Simulation summary

bare W(110) versus amorphous SiO2 with 4.1 OH per nm², initial uptake of HfI4 after the inhibitor bis(dimethylamino)dimethylsilane (100 Pa; a layer with a one-molecule gap in each cell wherever it stays), precursor at 10 Pa | transition-state theory on rev-vdW-DF2//r²SCAN+rVV10 (no better than guessing on published processes) (remark: this method missed its lab check on sticking probabilities; first steps on ideal surfaces, not a film's selectivity; one patch of a glass that a learned potential made; the reference surface relaxed to a lower form; the slab has a lower form; this approach missed its lab check on selectivity; uptake on SiO2 may be too high; uptake on W(110) may be too high) | log10 of the W(110)/SiO2 uptake rate ratio at 150 °C 4.4 | log10 of the W(110)/SiO2 uptake rate ratio at 250 °C 4.6